DFT results

When a neutral H interstitial defect (Hᵢ) in trigonal ordered Cd₀.₅Hg₀.₅Te (P3m1) (supercell size: 36 atoms, reference: pure elements) is calculated with PBEsol (remark: doubtful), the defect formation energy is 1.20 eV.
We ran PBEsol on the neutral As vacancy (VAs) in WZ aluminum arsenide (arsenic-rich, 36 atoms/cell) and found that its defect formation energy is 3.68 eV.
We ran PBEsol on the neutral Si vacancy (VSi) (next to 6 Ni, 1 Pd and 2 Ru) in monoclinic Ru₄PdNi₃Si₄ (Pm) (supercell size: 24 atoms, reference: pure elements) and found that its defect formation energy is 3.61 eV.
When the neutral Si vacancy (VSi) in 2H-silicon carbide (P6₃mc) (carbon-rich, 48 atoms/cell) is calculated with r²SCAN (remark: doubtful: the cell isn't fully relaxed), the defect formation energy is 7.43 eV.
When the neutral O vacancy (VO) in rhombohedral Ba₂LaTaO₆ (R3̄) (supercell size: 40 atoms, reference: pure elements) is calculated with WC (remark: doubtful: it includes the strain energy of another functional's geometry), the defect formation energy is 6.71 eV.
We ran SevenNet-l3i5 (machine-learned potential) on the neutral O vacancy (VO) (site 5 of 6) in orthorhombic ordered Hf₀.₂₅Zr₀.₇₅O₂ (Amm2) (supercell size: 24 atoms, reference: pure elements) and found that its defect formation energy is 6.27 eV.
When neutral Si on the Sn site (SiSn) in orthorhombic Sn₂Si₅Ge₇ (Imm2) (supercell size: 28 atoms, reference: pure elements) is calculated with r²SCAN (remark: doubtful: it includes the strain energy of another functional's geometry), the defect formation energy is -0.15 eV.
We ran PBE on neutral Zn on the Mg site (ZnMg) in cubic ordered Mg₀.₇₅Zn₀.₂₅O (Pm3̄m) (supercell size: 32 atoms, reference: pure elements) (remark: doubtful: it includes the strain energy of another functional's geometry) and found that its defect formation energy is 2.71 eV.
When the neutral O vacancy (VO) in calcite-type gallium borate (R3̄c) (supercell size: 40 atoms, reference: pure elements) is calculated with LDA (remark: doubtful: it includes the strain energy of another functional's geometry), the defect formation energy is 6.55 eV.
We ran r2SCAN+rVV10 on neutral Pd on the Ge site (PdGe) in tetragonal PdNiGe (P4/nmm) (supercell size: 24 atoms, reference: pure elements) and found that its defect formation energy is 2.34 eV.
When the neutral Co vacancy (VCo) in rhombohedral CrCo₃Si₄ (R3) (supercell size: 32 atoms, reference: pure elements) is calculated with MACE-MPA-0 (machine-learned potential), the defect formation energy is 1.70 eV.
When neutral B on the Ga site (BGa) in monoclinic GaB₂AsSb₂ (Cm) (supercell size: 30 atoms, reference: pure elements) is calculated with PET-MAD-S 1.6+D3(BJ) (machine-learned potential), the defect formation energy is 1.18 eV.
We ran rev-vdW-DF2 on neutral Ge on the Te site (GeTe) (site 6 of 7) in trigonal GeBiSb₃Te₇ (P3m1) (supercell size: 36 atoms, reference: pure elements) and found that its defect formation energy is 1.57 eV.
When a neutral Cu interstitial defect (Cuᵢ) in B1 magnesium sulfide (magnesium-rich, 32 atoms/cell) is calculated with PBEsol (remark: doubtful), the defect formation energy is 3.13 eV.
When the neutral In vacancy (VIn) (site 2 of 3) in orthorhombic In₃Ga₂P₃As₂ (Imm2) (supercell size: 30 atoms, reference: pure elements) is calculated with PET-OMat-S (machine-learned potential), the defect formation energy is 3.25 eV.
We ran PBE on a neutral Ge vacancy (next to 2 Ge and 2 Si) in Sn2Ge3Si3 (Pm) (32-atom cell, from the pure elements) (remark: doubtful) and found that its defect formation energy is 1.15 eV.
We ran AM05 on a neutral In vacancy in Na2Li4InSb (R-3m) (32-atom cell, from the pure elements) (remark: doubtful: it includes the strain energy of another functional's geometry) and found that its defect formation energy is 1.14 eV.
When a neutral O vacancy (site 1 of 4) in CdZn3O4 (P3m1) (32-atom cell, from the pure elements) is calculated with PBE, the defect formation energy is 3.76 eV.
We ran LDA on neutral Ta on the Nb site (TaNb) in trigonal Ta₂NbC₃ (P3̄m1) (supercell size: 24 atoms, reference: pure elements) and found that its defect formation energy is -0.07 eV.
We ran SCAN on the neutral Pt vacancy (VPt) in trigonal TiPtSe₄ (P3̄m1) (supercell size: 24 atoms, reference: pure elements) (remark: doubtful: it includes the strain energy of another functional's geometry) and found that its defect formation energy is 3.71 eV.
We ran PBEsol on the neutral P vacancy (VP) (site 5 of 5) in monoclinic In₂Ga₄P₅As (Pm) (supercell size: 24 atoms, reference: pure elements) and found that its defect formation energy is 2.49 eV.
When the neutral Ge vacancy (VGe) in trigonal GeSi₃C₃Sn (P3m1) (supercell size: 32 atoms, reference: pure elements) is calculated with PBEsol (remark: doubtful), the defect formation energy is -1.52 eV.
We ran MACE-MPA-0 (machine-learned potential) on the neutral P vacancy (VP) (next to 3 Al and 1 Ga) in trigonal ordered Al₀.₅Ga₀.₅P (P3m1) (supercell size: 32 atoms, reference: pure elements) and found that its defect formation energy is 3.26 eV.
When neutral Pd on the Ge site (PdGe) (next to 3 Ir, 1 Ni and 5 Pd) in monoclinic IrPd₂NiGe₂ (P2₁/m) (supercell size: 24 atoms, reference: pure elements) is calculated with PBE, the defect formation energy is 2.11 eV.
When neutral N on the C site (NC) in rhombohedral Ti₂CN (R3̄m) (supercell size: 28 atoms, reference: pure elements) is calculated with PET-OMAD-S (machine-learned potential), the defect formation energy is -2.01 eV.
When the neutral Ge vacancy (VGe) (next to 3 Pd and 6 Ti) in trigonal TiPdGe (P31m) (supercell size: 27 atoms, reference: pure elements) is calculated with PBE, the defect formation energy is 2.92 eV.
When the neutral S vacancy (VS) (site 2 of 3) in rhombohedral ordered GeS₁.₇₅Se₀.₂₅ (R3m) (supercell size: 24 atoms, reference: pure elements) is calculated with PBE (remark: doubtful: it includes the strain energy of another functional's geometry), the defect formation energy is 0.55 eV.
When neutral interstitial O (Oᵢ) in rutile tin dioxide (P4₂/mnm) (tin-rich, 24 atoms/cell) is calculated with r2SCAN+D3(BJ) (remark: doubtful: it includes the strain energy of another functional's geometry), the defect formation energy is 5.30 eV.
We ran MACE-MPA-0 (machine-learned potential) on the neutral N vacancy (VN) in sinoite (disilicon dinitride oxide) (supercell size: 30 atoms, reference: pure elements) and found that its defect formation energy is 4.78 eV.
When neutral Se on the S site (SeS) (next to 3 Ta) in trigonal TaMoS₂Se₂ (P3m1) (supercell size: 24 atoms, reference: pure elements) is calculated with optB88-vdW (remark: doubtful: it includes the strain energy of another functional's geometry), the defect formation energy is 0.94 eV.
We ran r²SCAN on neutral Al on the Zr site (AlZr) in rhombohedral Al₄Zr₂C₅ (R3̄m) (supercell size: 44 atoms, reference: pure elements) and found that its defect formation energy is 3.68 eV.
When a neutral Al interstitial in Al2O3 (R3m) (35-atom cell, Al-rich) is calculated with AM05 (remark: doubtful: it includes the strain energy of another functional's geometry), the defect formation energy is 5.67 eV.